DFT results

| Formula | Symmetry | Case | Functional | Remark | Result |
|---|---|---|---|---|---|
| ordered Hf0.5Zr0.5O2 | Pc | Sb incorporated on the Hf sublattice, polar orthorhombic phase, Hf and Zr in alternate (001) planes, charge 0, spin 1/2, about C1 symmetry, nucleus: O with 1 Sb at 2.04 Å, 1 Hf at 2.13 Å and 1 Zr at 2.17 Å, 2.04 Å from the atom with the most spin | PBEsol on HSE06 geometries | this charge is never the stable one | ¹⁷O Fermi contact term -72.0 MHz; ¹⁷O anisotropic HFCC A_aniso (A∥ = A_iso + 2A_aniso) -19.4 MHz; CQ(¹⁷O) -4.22 MHz; net spin within the atom's Voronoi cell 0.123 electrons |
| Mg1 O1 | - | Ga–Ga defect pair (Ga_Mg–Ga_Mg), charge +1, spin 1/2, about C2v symmetry, nucleus: O with 5 Mg at 2.08 to 2.12 Å and 1 Ga at 2.16 Å, 2.16 Å from the atom with the most spin, mean of 2 alike | PBEsol on HSE06 geometries | this charge is never the stable one | ¹⁷O Fermi contact term -107 MHz; ¹⁷O anisotropic HFCC A_aniso (A∥ = A_iso + 2A_aniso) -8.93 MHz; CQ(¹⁷O) -1.66 MHz; net spin within the atom's Voronoi cell 0.068 electrons |
| monoclinic HfO2 | P21/c | Si–Si defect pair (Si_Hf–Si_Hf), charge +1, spin 1/2, about C1 symmetry, nucleus: O with 1 Si at 1.75 Å and 2 Hf at 2.27 to 2.59 Å, with the most spin | PBEsol on HSE06 geometries | - | ¹⁷O Fermi contact term -36.5 MHz; ¹⁷O anisotropic HFCC A_aniso (A∥ = A_iso + 2A_aniso) -71.9 MHz; CQ(¹⁷O) 6.90 MHz; net spin within the atom's Voronoi cell 0.457 electrons |
| β-Ga2O3 | - | S–Fe defect pair (S_O–Fe_Ga), charge +2, spin 5/2, on the O site with 3 Ga at a mean 1.91 Å and the Ga site with 6 O at a mean 2.00 Å, about C1 symmetry, nucleus: O with 3 Ga at 1.89 to 2.07 Å and 1 Fe at 2.10 Å, 2.1 Å from the atom with the most spin | r²SCAN on HSE06 geometries | in a test radical the isotropic part was over 25% off the all-electron value | ¹⁷O Fermi contact term -10.6 MHz; ¹⁷O anisotropic HFCC A_aniso (A∥ = A_iso + 2A_aniso) -2.34 MHz |
| hexagonal La2O3 | P-3m1 | Zr on La's site, charge 0, spin 1/2, about Cs symmetry, nucleus: O with 1 Zr at 2.15 Å and 3 La at 2.32 to 2.37 Å, 2.15 Å from the atom with the most spin | DD-PBE0 on HSE06 geometries | this charge is never the stable one | ¹⁷O Fermi contact term -6.22 MHz; ¹⁷O anisotropic HFCC A_aniso (A∥ = A_iso + 2A_aniso) -6.05 MHz; net spin within the atom's Voronoi cell 0.072 electrons |
| monoclinic ZrO2 | P21/c | Cr on Zr's site, charge -2, spin 2, about C1 symmetry, nucleus: O with 3 Zr at 2.07 to 2.16 Å, 2.78 Å from the atom with the most spin | HSE06 | - | ¹⁷O Fermi contact term -4.35 MHz; ¹⁷O anisotropic HFCC A_aniso (A∥ = A_iso + 2A_aniso) -0.72 MHz; CQ(¹⁷O) -0.66 MHz; η_EFG 0.68; net spin within the atom's Voronoi cell 0.021 electrons; spin-up minus spin-down s occupation in the atom's PAW sphere 0.002 electrons |
| alpha-Al2O3 | - | Ge–C defect pair (Ge_Al–C_O), charge +1, spin 1, about C1 symmetry, nucleus: O with 4 Al at 1.86 to 2.04 Å, 2.57 Å from the atom with the most spin | HSE06 | - | ¹⁷O Fermi contact term -17.6 MHz; ¹⁷O anisotropic HFCC A_aniso (A∥ = A_iso + 2A_aniso) -6.27 MHz; CQ(¹⁷O) 2.66 MHz; η_EFG 0.25; net spin within the atom's Voronoi cell 0.074 electrons; spin-up minus spin-down s occupation in the atom's PAW sphere 0.005 electrons |
| O1 Zn1 | - | In–Cu defect pair (In_Zn–Cu_Zn), charge +1, spin 1/2, about C1 symmetry, nucleus: O with 2 Zn at 1.99 Å, 1 In at 2.03 Å and 1 Cu at 2.14 Å, 2.14 Å from the atom with the most spin | DD-PBE0 on HSE06 geometries | rough, as it's sensitive to the k-mesh | ¹⁷O Fermi contact term 0.63 MHz; ¹⁷O anisotropic HFCC A_aniso (A∥ = A_iso + 2A_aniso) -1.35 MHz |
| cubic Y2O3 | Ia-3 | F–F defect pair (F_O–F_O), charge +1, spin 1/2, about C1 symmetry, nucleus: O with 4 Y at 2.21 to 2.30 Å, 4.66 Å from the atom with the most spin | PBEsol on HSE06 geometries | this charge is never the stable one | ¹⁷O Fermi contact term -12.8 MHz; ¹⁷O anisotropic HFCC A_aniso (A∥ = A_iso + 2A_aniso) -2.90 MHz; net spin within the atom's Voronoi cell 0.061 electrons |
| monoclinic Ga1 In1 O4 Zn1 | P2/m | N–N defect pair (N_O–N_O), Ga and Zn ordered in rows, charge +1, spin 1/2, on the O site with 2 Ga and 2 Zn at a mean 1.99 Å and the O site with 2 Ga and 2 Zn at a mean 1.99 Å, about C2h symmetry, nucleus: O with 1 Zn at 2.01 Å and 3 In at 2.17 to 2.20 Å, 3.44 Å from the atom with the most spin, mean of 4 alike | r²SCAN on HSE06 geometries | in a test radical the isotropic part was over 25% off the all-electron value | ¹⁷O Fermi contact term -2.57 MHz; ¹⁷O anisotropic HFCC A_aniso (A∥ = A_iso + 2A_aniso) -0.92 MHz |
| alpha-quartz GeO2 | P3121 | P on Ge's site next to Y on Ge's site, charge +1, spin 1/2, about C1 symmetry, nucleus: O with 1 Ge at 1.71 Å and 1 Y at 2.06 Å, 2.87 Å from the atom with the most spin | r²SCAN on HSE06 geometries | a lower, rearranged state exists; in a test radical the isotropic part was over 25% off the all-electron value | ¹⁷O Fermi contact term -15.5 MHz; ¹⁷O anisotropic HFCC A_aniso (A∥ = A_iso + 2A_aniso) -13.7 MHz |
| rutile (TiO2) | - | O vacancy, charge 0, spin 1, about C1 symmetry, nucleus: O with 3 Ti at 1.87 to 2.00 Å, 9.32 Å from the atom with the most spin | DD-PBE0 on HSE06 geometries | - | ¹⁷O Fermi contact term 3.21 MHz; ¹⁷O anisotropic HFCC A_aniso (A∥ = A_iso + 2A_aniso) -1.56 MHz; net spin within the atom's Voronoi cell 0.013 electrons |
| alpha-quartz SiO2 | P3221 | S on O's site next to a vacancy of Si, charge +1, spin 1/2, about C1 symmetry, nucleus: O with 1 S at 1.59 Å and 1 Si at 1.66 Å, 1.59 Å from the atom with the most spin | r²SCAN on HSE06 geometries | this charge is never the stable one; in a test radical the isotropic part was over 25% off the all-electron value | ¹⁷O Fermi contact term -6.46 MHz; ¹⁷O anisotropic HFCC A_aniso (A∥ = A_iso + 2A_aniso) -11.4 MHz |
| tetragonal O4 Si1 Zr1 | I41/amd | La incorporated on the Zr sublattice, charge 0, spin 1/2, about C1 symmetry, nucleus: O with 1 Si at 1.65 Å and 1 Zr at 2.11 Å, with the most spin | r²SCAN on HSE06 geometries | the defect's images may have set the spin's place; in a test radical the isotropic part was over 25% off the all-electron value | ¹⁷O Fermi contact term -77.9 MHz; ¹⁷O anisotropic HFCC A_aniso (A∥ = A_iso + 2A_aniso) -80.3 MHz |
| hafnon (HfSiO4) | - | Ti–Al defect pair (Ti_Hf–Al_Si), charge +2, spin 3/2, about C1 symmetry, nucleus: O with 1 Al at 1.79 Å and 1 Ti at 1.97 Å, 2.81 Å from the atom with the most spin | PBEsol on HSE06 geometries | - | ¹⁷O Fermi contact term -16.8 MHz; ¹⁷O anisotropic HFCC A_aniso (A∥ = A_iso + 2A_aniso) -24.2 MHz; CQ(¹⁷O) -6.63 MHz; net spin within the atom's Voronoi cell 0.628 electrons |